Computed values

Task: estimate the LDA (VWN) result for MgPb$_4$SSe$_4$ in I4/m.
Answer: m$_h$* (harmonic average over directions) 0.201 m_e